Calculated properties

r2SCAN+rVV10 gives tetragonal OsRb2Cl5F (I4mm) a hole mass (in the ab plane) of 1.6 m_e. r2SCAN+rVV10 predicts that monoclinic Cm4Po3S4 (C2/m) has a hole mass (at 6° from [10−1]) of 0.18 m_e, a hole mass (at 6° from [101]) of 0.86 m_e and a hole mass (along b) of 4.2 m_e. r2SCAN+rVV10 gives orthorhombic HfAg2Cs2S4 (C222) a hole mass (along a) of 0.62 m_e and a hole mass (along c) of 0.70 m_e. r2SCAN+U predicts that rhombohedral Co3Mg2CuO8 (R3m) has a hole mass (in the ab plane) of 5.3 m_e and a hole mass (along c) of 6.8 m_e. DFT-r2SCAN predicts that orthorhombic Rb5(HF2)F4·2H2O (Pccn) has a hole mass (along c) of 24 m_e. DFT-r2SCAN gives monoclinic In2ZnAg2S5 (Cm) a hole mass (along b) of 0.31 m_e and a hole mass (along c) of 1.7 m_e. r2SCAN+rVV10 gives Rb2AsH (Cmcm) a hole mass (along b) of 1.4 m_e, a hole mass (along c) of 5.9 m_e and a hole mass (along a) of 6.1 m_e. DFT-r2SCAN predicts that tetragonal Fe2MgSr4O6S2 (P-4m2) has a hole mass (in the ab plane) of 1.3 m_e. r2SCAN+rVV10 predicts that trigonal SnK2As2S6 (P-3) has a hole mass (in the ab plane) of 1.6 m_e and a hole mass (along c) of 7.2 m_e. DFT-r2SCAN predicts that triclinic Hf2ON2 (P1) has a hole mass (at 26° from [011]) of 0.76 m_e, a hole mass (at 10° from a) of 1.4 m_e and a hole mass (at 6° from [01−1]) of 3.6 m_e. r2SCAN+rVV10 predicts that monoclinic PaNa3Ge2Te6 (C2/m) has a hole mass (at 2° from a) of 0.42 m_e, a hole mass (along b) of 0.58 m_e and a hole mass (at 2° from the normal to the ab plane) of 2.3 m_e. r2SCAN+rVV10 gives K2AgZnBr5 (Cmc21) a hole mass (along a) of 0.83 m_e and a hole mass (along c) of 6.6 m_e. r2SCAN+rVV10 predicts that tetragonal TcTl2Br5Cl (I4mm) has a hole mass (in the ab plane) of 1.8 m_e and a hole mass (along c) of 4.4 m_e. DFT-r2SCAN gives monoclinic NpPaK2N4 (P2/m) a hole mass (along a) of 5.3 m_e and a hole mass (along b) of 8.4 m_e. r2SCAN+U predicts that triclinic RaV2P4O14 (P-1) has a hole mass (at 3° from b) of 2.1 m_e and a hole mass (at 19° from the normal to the ab plane) of 7.5 m_e. DFT-r2SCAN predicts that tetragonal NaFrF2 (P4/nmm) has a hole mass (in the ab plane) of 1.3 m_e. r2SCAN+U gives triclinic TiIn2FeO6 (P1) a hole mass (at 21° from the normal to the ac plane) of 44 m_e. DFT-r2SCAN predicts that monoclinic CaNb2O11P2 (C2/c) has a hole mass (at 42° from a) of 3.0 m_e, a hole mass (at 42° from the normal to the ab plane) of 6.0 m_e and a hole mass (along b) of 11 m_e. DFT-r2SCAN gives rhombohedral AlScCO (R-3m) a hole mass (in the ab plane) of 0.38 m_e and a hole mass (along c) of 39 m_e. DFT-r2SCAN predicts that triclinic Ag10Ge3S11 (P-1) has a hole mass (at 19° from a) of 1.1 m_e, a hole mass (at 10° from [10−1]) of 2.7 m_e and a hole mass (at 11° from the normal to the ac plane) of 5.8 m_e. r2SCAN+rVV10 gives monoclinic C2H6O (Pc) a hole mass (at 17° from [101]) of 3.1 m_e, a hole mass (along b) of 22 m_e and a hole mass (at 8° from [10−1]) of 26 m_e. r2SCAN+rVV10 predicts that trigonal (CH3NH3)2AgInBr6 (P-3) has a hole mass (in the ab plane) of 4.2 m_e and a hole mass (along c) of 3.7 m_e. DFT-r2SCAN gives orthorhombic Al2MoO10Se2 (Pnma) a hole mass (along b) of 2.4 m_e, a hole mass (along c) of 4.4 m_e and a hole mass (along a) of 8.4 m_e. r2SCAN+rVV10 gives K3Li3As2 (R-3m) a hole mass (in the ab plane) of 5.5 m_e and a hole mass (along c) of 1.7 m_e. DFT-r2SCAN gives rhombohedral FeThH6 (R-3m) a hole mass (in the ab plane) of 4.8 m_e and a hole mass (along c) of 5.7 m_e. DFT-r2SCAN predicts that tetragonal V2PaInO8 (I-4) has a hole mass (in the ab plane) of 4.1 m_e and a hole mass (along c) of 1.1 m_e. DFT-r2SCAN gives trigonal Pt3PdTl2S6 (P-3m1) a hole mass (in the ab plane) of 0.64 m_e and a hole mass (along c) of 0.27 m_e. r2SCAN+rVV10 gives SrAg2Se2 (P-3m1) a hole mass (in the ab plane) of 0.70 m_e and a hole mass (along c) of 0.96 m_e. r2SCAN+rVV10 gives triclinic C16H12N4S2 (P-1) a hole mass (at 12° from a) of 8.1 m_e and a hole mass (at 19° from the normal to the ac plane) of 46 m_e. r2SCAN+U+rVV10 predicts that TlGe2VBr8 (P-3) has a hole mass (in the ab plane) of 2.9 m_e and a hole mass (along c) of 30 m_e. r2SCAN+rVV10 gives orthorhombic Li2IBr·2H2O (Pmm2) a hole mass (along a) of 0.36 m_e, a hole mass (along c) of 3.1 m_e and a hole mass (along b) of 8.3 m_e. r2SCAN+U gives rhombohedral AcFe3B4O12 (R32) a hole mass (in the ab plane) of 2.4 m_e and a hole mass (along c) of 5.3 m_e.